{"formula": "Ag8Sb", "sg": "I4/mmm", "xc": "SG4", "computed band gap [eV]": 0.00}